Calculated properties

According to LAK on r2SCAN geometries, a Ga atom (with a share of the trapped electrons; neighbours O at 1.85, 1.85 and 1.87 Å; nearest metal Zn at 2.55 Å; 1.63 Å from the defect) at an O vacancy (charge 0; the missing O was bonded to 1 Ga and 2 Zn; nearest metals Zn at 1.4 Å, Zn at 1.6 Å, Ga at 1.6 Å, Zn at 3.5 Å and Ga at 3.6 Å) in amorphous InGaZnO4 of low density (5.24 g/cm³) (remark: such values missed their lab check; a learned potential made the glass) has a gallium-71 quadrupolar coupling C_Q of 9.8 MHz and an EFG asymmetry parameter η of 0.41.